Simulation summary

CCSD(T)//ωB97X-D3(BJ) predicts that the gas-phase dissociative ionization e⁻ + La(OMe)2 → La(OMe)⁺ + OCH3 + 2 e⁻ (remark: not checked against measurements) has a reaction threshold energy from thermochemistry at 0 K of 10.03 eV.

optB88-vdW on rev-vdW-DF2 geometries gives an ordered monolayer of the phosphonic acid C18H39O3P (R-PO(OH)2 → RPO3* + H2, R = octadecyl) on bare TiN(100) (3.2 molecules per nm², 2 per cell) (remark: not checked against measurements) an energy of reaction per attached molecule starting from the unfunctionalised substrate and the gas (negative if downhill) of -5.28 eV.

r²SCAN with HSE06 band edges predicts that interstitial Al in zinc-blende BP (space group F-43m) (remark: a lower state may be missing) has a highest stable charge state of 3 e and a lower end of the stable charge-state range of 0.00 e.

r²SCAN+rVV10//rev-vdW-DF2 gives the reaction SiH2F2* → SiHF2* + H* on Mo(110) (remark: not checked against measurements) a reaction energy at infinite separation of the adsorbed species of -0.21 eV.

transition-state theory on r²SCAN+rVV10 predicts that one He atom in amorphous Ga2O3 (at one cell's bottleneck, in a ring of 5 Ga and 5 O atoms, centred 1.43 Å from the nearest atom of the undisturbed glass, closest contact He to O 2.12 Å) (remark: not checked against measurements; a learned potential made the glass; bonds of the glass change; uncertain by an order of magnitude or more; a real film may be far more permeable) has a cell-specific log10 permeability (mol/(m s Pa), dilute gas, T = 25 °C) of -40.5, a cell-specific log10 permeability (mol/(m s Pa), dilute gas, T = 200 °C) of -30.5 and a cell-specific log10 permeability (mol/(m s Pa), dilute gas, T = 400 °C) of -25.4.

LAK ΔSCF on r²SCAN geometries predicts that an In atom (with a share of the trapped electrons; neighbours O at 2.15, 2.18, 2.21 and 2.29 Å; nearest metal In at 3.12 Å; 3.82 Å from the defect) at interstitial H (charge -1; as a hydroxyl; nearest metals In at 2.6 Å, In at 2.6 Å, In at 3.2 Å, Ga at 3.2 Å and In at 3.3 Å) in amorphous In-Ga-O with In:Ga = 3:1 (remark: not checked against measurements; a learned potential made the glass; it may ionize in a larger cell; metals trap two of the electrons, and in HSE06 such forms are almost never as stable as charge +1; without the cell's charged background, about 0.2 eV higher per unit of positive charge) has an indium 3d core-level binding energy minus its mean value in the film without defects of -0.28 eV.

LDA gives rutile-type TiO2 with 2 substitutional Al on the Ti sublattice and 1 vacancy on the O sublattice per 16-formula-unit cell (lowest arrangement found, (101) film clamped to the lattice of IrO2, space group Cm, the ideal rutile cell's axes) (remark: the same calculation in PBEsol on the r2SCAN+rVV10 structure missed its lab check; the rutile cell can't hold a distortion that may lower it; functionals give different space groups; for one orientation of the dopants) a high-frequency dielectric constant along a of 6.40, an ε_∞ along b of 6.21 and an optical dielectric constant along the c axis of 7.72.

PBEsol (partly with r²SCAN force constants) + T-matrix and Boltzmann transport predicts that Y on Al's site in zinc-blende AlP (space group F-43m) (neutral, 1e20 defects/cm³) (remark: the same calculation in r2SCAN missed its lab check; from a small supercell, whose images affect the defect strongly) has a κ_L at 200 K of 49.7 W/(m K), a κ_L at 400 K of 28.3 W/(m K) and a κ_L at 600 K of 19.9 W/(m K).

ωB97X-D3(BJ) gives the gas-phase ligand-exchange TS for WCl5 + SiH2Cl2 → WHCl4 + SiHCl3 (on the S = 1/2 spin surface) a bond-breaking W···Cl distance of 2.52 angstrom, a Mayer bond order (MBO) of the W–Cl bond being broken of 0.50, a bond-breaking Si···H distance of 1.69 angstrom, a Mayer bond order (MBO) of the Si–H bond being broken of 0.40, a W···H separation in the nascent bond of 1.78 angstrom and a MBO(W···H) for the bond being formed of 0.51.

ωB97M-V/SMD//B3LYP-D4 predicts that the aqueous cleavage of the Si-F bond of SiF3-F by H3PO4 (3 further explicit waters, etchant at 1 mol/L, associative path) (remark: this method missed its lab check) has a G_rel of the product complex (25 °C, reference: infinitely separated reactants) of 17.4 kJ/mol.

r2SCAN gives Ga at the fcc Cu Σ5 (310)[001] symmetric tilt GB (1 solute atom per 0.81 nm²) (remark: only its sign was checked against measurements) an effect of solute on work of separation, per solute atom, Rice-Wang (positive = cohesion-enhancing, negative = embrittling), without solute rearrangement to other surface sites of -0.27 eV and a change in work of separation per unit area (solute left in its as-cleaved position) of -0.05 J/m^2.

RPBE//rev-vdW-DF2 predicts that the surface reaction cyclo[CCH(O)CHCHCHCH2](ads) → cyclo[CCH(O)CHCHCHCH](ads) + H(ads) on Rh(211) (remark: not checked against measurements) has a reaction energy at infinite separation of the adsorbed species of -0.24 eV.